DFT results

formula, space group, method, result
Cs₂NaAlF₆, "Fm3̄m, #225", SevenNet-0 (machine-learned potential), wavenumber of the lowest-lying optical phonon at the Brillouin zone centre (negative if imaginary) 76.09 1/cm
MgYPdAg, "F4̄3m, #216", SevenNet-l3i5 (machine-learned potential), longitudinal sound speed in the polycrystalline material 3.751 km s⁻¹; transverse acoustic velocity vT in polycrystalline form 1.370 km s⁻¹; Debye temperature from elastic constants 169.4 K